According to r2SCAN+D3(BJ), monoclinic W2TiS5Te (space group Cm, no. 8) has a computed E_gap of 0.3 eV.